First-principles data

Calculations on a (100)-oriented Ni₈SnAs₂ surface in P1̄, triclinic (4.1 Å thick) with DFT-LDA (remark: doubtful: it includes the strain energy of another functional's geometry) yield a surface formation energy of 1.86 J/m².
Calculations on Ag₃Al₅ in P2/m, monoclinic with SCAN+rVV10 yield a N(E) within ~0.4 eV of EF of 0.296 states/eV per atom.
Calculations on a V(Co)⁰ center in CoAgCu₃ in R3m, rhombohedral (vs. pure elements, 35 atoms/cell) with DFT (PBEsol) yield a ΔEf of 1.60 eV.
Calculations on a Ga(As)⁰ center (site 1 of 2) in ordered GaAs₀.₆Sb₀.₄ in I4̄m2, tetragonal (30-atom supercell) with HSE06 hybrid DFT yield a calculated maximum gap around the Fermi energy of 0.550 eV and a calculated gap between the highest occupied and lowest unoccupied levels of 0.000 eV. Experimentally, GaAs0.6Sb0.4 (alloy, F-43m) has a band gap of 0.95 eV (298 K, E0 transition; flash-evaporated films and bulk samples, optical measurement).
With PBEsol+D3(BJ), we obtain for a (112̄0)-oriented Ba₂CdZnO₂S₂ surface in P3m1, trigonal (10.2 Å thick) an ionisation energy of 4.10 eV.
With SG4, we obtain for an O(C) center (site 2 of 2) in Zr₅C₄N in C2/m, monoclinic (1 in every 12 substituted) a N(E) within ~0.4 eV of EF of 0.221 states/eV per atom.
Calculations on BiSb₃Te₃S₃ in Pm, monoclinic with DFT (PBEsol) (remark: doubtful: the cell and its end members may not have kept one structure) yield an alloy formation enthalpy from the P21/m parent compounds BiSb₃S₆ and BiSb₃Te₆ of 30.91 meV per atom.
Calculations on a (0001)-oriented Fe₄Ni surface in R3̄m, rhombohedral (10.0 Å thick) with r²SCAN+rVV10 (remark: doubtful: it includes the strain energy of another functional's geometry) yield a surface formation energy of 2.79 J/m².
Calculations on LaZrNbN₃ in P2₁/m, monoclinic with PET-OMAD-S (machine-learned potential) yield a volume per atom of 13.1 Å³ per atom.
With DFT (PBEsol), we obtain for a (100)-oriented ordered Mn₂Ga₀.₅Al₀.₅ surface in Cmmm, orthorhombic (5.8 Å thick) (remark: doubtful) a N(E) within ~0.2 eV of EF of 0.789 states/eV per atom, an electron spin polarization in an energy window around EF of 2.01 % and a max. atomic spin moment ms of 1.480 μB.
With DFT (PBEsol), we obtain for MgY₂Cu₂ in P4/mbm, tetragonal (remark: doubtful) a N(E) within ~0.2 eV of EF of 0.936 states/eV per atom.
With HSE06 hybrid DFT, we obtain for a V(Ti)⁰ center in TiTaCo₂Al₄ in Pmm2, orthorhombic (vs. pure elements, 32 atoms/cell) (remark: doubtful: it includes the strain energy of another functional's geometry) a ΔEf of 3.85 eV.
With HSE06 hybrid DFT, we obtain for a Cl(Te) center (site 5 of 5) in Sn₄Ge₂STe₅ in P3m1, trigonal (1 in every 20 substituted) a calculated maximum gap around the Fermi energy of 0.277 eV and a calculated gap between the highest occupied and lowest unoccupied levels of 0.000 eV.
With optB88-vdW, we obtain for a (010)-oriented Ti₃Se₄ surface in C2/m, monoclinic (5.2 Å thick) (remark: doubtful: it includes the strain energy of another functional's geometry) a surface formation energy of 0.81 J/m².
With DFT-LDA, we obtain for a (001)-oriented SrPb₂F₆ surface in Immm, orthorhombic (18.6 Å thick) an E_vac − E_CBM of 2.59 eV.
With DFT-LDA, we obtain for a (010)-oriented MgCuInTe₃ surface in Cm, monoclinic (4.4 Å thick) an E_vac − E_CBM of 3.88 eV.
With DFT-LDA, we obtain for a (010)-oriented MgBi₂O₄ surface in C2/m, monoclinic (8.4 Å thick) an E_vac − E_CBM of 3.43 eV.
With EAM (force field), we obtain for CoCuAl₂ in Cmme, orthorhombic (remark: doubtful: it relaxed to a cell whose proportions differ from the given one's by over 8%) a volume per atom of 14.2 Å³ per atom.
With DFT (PBEsol), we obtain for ordered Mg₀.₅Zn₀.₅Se in Cm, monoclinic an electron band mass of 0.14 m₀.
With WC, we obtain for K₂Zn₂ScInCl₁₂ in C2, monoclinic (remark: doubtful) an electron band mass of 2.53 m₀.
With DD-RSH-CAM, we obtain for a V(Hf)⁰ center (site 2 of 2) in Hf₂ZrSiC₄ in P3m1, trigonal (32-atom supercell) a calculated maximum gap around the Fermi energy of 0.661 eV.
Calculations on Cd₂GePbAs₄ in Fmm2, orthorhombic with v2-sregTM yield a N(E) within ~0.4 eV of EF of 0.229 states/eV per atom.
Calculations on a neutral Sb vacancy in In3Al3As4Sb2 in C222 (24-atom cell) with HSE06 hybrid DFT yield a calculated maximum gap around the Fermi energy of 0.426 eV and a calculated gap between the highest occupied and lowest unoccupied levels of 0.000 eV.
With r²SCAN+D3(BJ), we obtain for a Ce(Hf) center in HfSe₃ in P2₁/m, monoclinic (1 in every 8 substituted) a lattice parameter a of 5.435 Å, a unit-cell parameter b of 3.776 Å, a lattice constant c of 9.480 Å, a mean distance between the dopant and its 8 nearest neighbours of 2.911 Å and a relative change in mean atomic volume of 2.324 %.
Calculations on Nb₃AsS₆ in P2₁/m, monoclinic with MVS yield a N(E) within ~0.4 eV of EF of 0.434 states/eV per atom.
With MVS, we obtain for the (100) surface of Y2S2Se in Immm (12.0 Å film) an ionisation energy of 5.10 eV.
With PBEsol+D3, we obtain for the (010) surface of K5H3F2 in C2/m (5.8 Å film) a surface formation energy of 0.51 J/m².
With r2SCAN meta-GGA, we obtain for PtTaNbTe₆ in Cm, monoclinic a N(E) within ~0.4 eV of EF of 0.268 states/eV per atom.
Calculations on NbV₄Pt₅ in P4/mmm, tetragonal with r²SCAN+SOC yield a N(E) within ~0.4 eV of EF of 0.730 states/eV per atom.
With HSE06 hybrid DFT, we obtain for a W(Ca) center in K2NiF4-type Ca₂SiO₄ in I4/mmm, tetragonal (1 in every 10 substituted) (remark: doubtful: it includes the strain energy of another functional's geometry) a substitution energy of 9.18 eV.
With HSE06 hybrid DFT, we obtain for a (112̄0)-oriented Lu₂O₂Se surface in P6₃/mmc, hexagonal (3.7 Å thick) an ionisation energy of 6.40 eV.
Calculations on the (100) surface of BaAlSiF in P4/nmm (12.6 Å film) with HISS yield an ionisation energy of 3.47 eV.